Calculations on GaInO6Sc2 [R3, No. 146] ((0001) plane strained biaxially by +1.5%, remaining dimensions unchanged) with r²SCAN yield an electron band mass of 0.42 m0.
Calculations on MgSe3Zn2 [P3m1, No. 156] with GGA-PBEsol yield a volume of 24 A^3/atom.
Calculations on hexagonal GaN with GGA-PBE yield an elastic Debye temperature θ_D of 606.5 K. Measurements on it find a Debye temperature of 608 K.
Calculations on HfNi2Si2 [I4/mmm] (-1.6% biaxial strain in the (001) plane) with GGA-PBE yield a length of lattice vector a of 3.692 Å, a lattice parameter c of 9.853 Å, a ρ of 8.704 g cm⁻³, an average nearest-neighbor distance of 2.382 Å, a shortest Si–X distance (X in the first shell) of 2.264 Å and a maximum distance from Si to its first-shell neighbors of 2.306 Å.
With rev-vdW-DF2, we obtain for RhW [Pm-3m, No. 221] a density of states N(E) averaged over approximately E_F ± 0.2 eV of 1.690 states/eV per atom and a mean Fermi velocity ⟨v_F⟩ of 4.003 10⁵ m/s.
Calculations on tiemannite (HgSe) with r²SCAN yield a ρ of 7.816 g cm⁻³, an average nearest-neighbor distance of 2.682 Å, a length of lattice vector a of 6.194 Å and an avg. NN distance at the Se site (4 neighbors) of 2.682 Å. As measured, it has a density of 8.26 g/cm³ (298 K) and a = 6.08 Å (zincblende).
Calculations on CdF6Sn [R-3, No. 148] (+3% isotropic strain within the (0001) plane) with PBE0 yield a computed band gap of 6.7 eV.
Calculations on CuO3PbSr [Imm2, No. 44] with GGA-PBE (remark: doubtful: it includes the strain energy of another functional's geometry) yield a heat of formation of -1.4 eV/atom.
With EAM (force field), we obtain for Fe2PdPt [Cmmm, No. 65] a volume of 13 A^3/atom.
With GGA-PBEsol, we obtain for BaPt5 [P6/mmm, No. 191] a density of states N(E) averaged over approximately E_F ± 0.2 eV of 0.631 states/eV per atom.
Calculations on SnSi7 [R3] (at 6 GPa) with DFT-LDA (remark: without LO-TO splitting) yield a top zone-centre optical mode of 516 cm-1.
With GGA-PBE, we obtain for MnS [R-3m] (+1.6% biaxial strain in the (0001) plane, other dimensions held) a largest local magnetic moment (spin contribution) of 4.125 μB. Experimentally, unstrained MnS (α, Fm-3m) has an ordered moment of 5 μB (for Mn, 4.2 K).